At the DFT-HSE06 level, V_Si near the interface of HfO2 over SiO2 on Si0.75Ge0.25(001) biaxially strained to Si (IF 1, upper (001) Si0.75Ge0.25 face against SiO2, depth 1.7 Å in Si0.75Ge0.25, NN: 1 Ge, 3 Si) (remark: one site in one model; shallow levels aren't counted; a nearby site is lower; a lower state of another sort isn't counted; includes a wider rearrangement of the stack) shows a stable charge state at the CBM of Si0.75Ge0.25 of -2 e.